Compound, Symmetry, System, experiment, Theory, Remark, Net moment [μB per atom]
NbCrW4CN5, "Pm, No. 6", -, -, DFT-HSE06, -, 0.21
rock-salt neptunium nitride, -, -, "saturation moment per atom = 0.7 μB (NaCl type, extrapolated to 0 K)", DFT-HSE06, -, 1.78
MnFe2Pd2Ni7, "Pmm2, No. 25", -3% biaxial strain in the (001) plane, -, DFT-PBEsol, -, 1.16
MoMnIr2, "P4/mmm, No. 123", -, -, DFT-PBEsol, -, 0.27
ScMnPt2, "P4/mmm, No. 123", -2.4% biaxial strain in the (001) plane, -, TM, -, 0.96
CoPd2Ni2, "I4mm, No. 107", -, -, HSE12, -, 0.99
RePtS3Se, "P3m1, No. 156", on the lattice of TaPtS3Se, -, DFT-HSE06, -, 0.16
Ta2VS2Se4, "P3m1, No. 156", -, -, r²SCAN+rVV10, "doubtful: the cells may be in different spin or electronic states, so their differences needn't come from the stated change", 0.12
MgCo2O3, "C2/m, No. 12", -, -, DFT-r2SCAN, -, 1.00
Ta2Fe3Ni4, "C2/m, No. 12", -, -, DFT-r2SCAN, -, 0.88
SnMnO4, "P21/c, No. 14", -, -, DFT-r2SCAN, -, 0.00
Mn2CoPd9, P4/mmm, -, -, DFT-r2SCAN, -, 1.07